Simulation summary

| crystal | space group | case | method | E_vac − E_VBM [eV] |
|---|---|---|---|---|
| (010) Sr2InIrO6 surface | P2_1/c | O-terminated, with O beneath, from the bulk band edges | r²SCAN | 5.04 |
| (11-1) C4H8K2N4NiO10 surface | P2_1/c | terminated by K (out of KHO), with O (out of CHON), half a layer of C2O2, H2O2, ON, KHO, C, CHN (out of CHON), HO (out of KHO) and HO beneath, from the bulk band edges | r²SCAN+U+rVV10 | 4.81 |
| (001) α-yttrium disilicate surface | - | O-terminated, with O, O and Si beneath, from the bulk band edges | HSE06 | 8.06 |
| (110) pyrite-type osmium disulfide surface | Pa-3 | S-terminated, with Os2S2 beneath, from the bulk band edges | r²SCAN | 5.50 |